surface reaction CH₂CCHC(CH₂)OH_ads → CH₂CCHC(CH₂)O_ads + H_ads on NiSi(010) terminated by both Ni and Si atoms (axis convention b < a < c); rev-vdW-DF2 (remark: this method missed its lab check); activation energy (E_a) relative to the adsorbed reactant state 0.55 eV; E_TS relative to the gas-phase reactant -2.89 eV
reaction MoCp(CO)2(NO)* → MoCp(CO)(NO)* + CO* on Mo(321) precovered with 10.8 O per nm², slab area 1.67 × 10⁻¹⁴ cm² per cell; RPBE//rev-vdW-DF2; activation energy (E_a) relative to the adsorbed reactant state 0.76 eV; E_TS relative to the gas-phase reactant 0.77 eV; change in transition-state energy from the clean surface, with both energies relative to the gas 3.57 eV
the reaction CH3NC(CH3)NCH2* → CH3NC(CH3)NCH* + H* on Al-terminated NiAl(100); RPBE//rev-vdW-DF2; activation energy (E_a) relative to the adsorbed reactant state 1.33 eV; E_TS relative to the gas-phase reactant -1.68 eV
reaction Ru(cymene)(chd)* → Ru(cyclo[C(CH(CH2)(CH3))CHCHC(CH3)CHCH])(chd)* + H* on Ru(10-15) precovered with 5.9 O per nm², 1.69 nm² cell, chd: 1,3-cyclohexadiene, cymene: p-cymene; rev-vdW-DF2 (remark: this method missed its lab check on clean surfaces' barriers; the layer rearranges into a higher form than its reference, and a lower one may exist; an adsorbate's ring lies on the surface, and has nearly left its metal; an adsorbed state may be short-lived; it may split as it lands; the search may have missed a lower arrangement of the layer); activation energy (E_a) relative to the adsorbed reactant state 0.56 eV